Computed values

r²SCAN run on Pb₂AlSnS₅ [#36] finished: formation energy = -0.7 eV/atom